DFT results

Task: estimate the HSE06 result for O vacancy with added F near the amorphous Hf0.5Zr0.5O2/amorphous SiO2 interface (0.3 Å deep in a-Hf0.5Zr0.5O2, measured from interface 1) (remark: one site in one model; a metastable level; includes a wider rearrangement of the stack; its depth differs with its charge; this method missed its lab check).
Answer: (0/-1) charge transition level above the VBM of amorphous Hf0.5Zr0.5O2 3.31 eV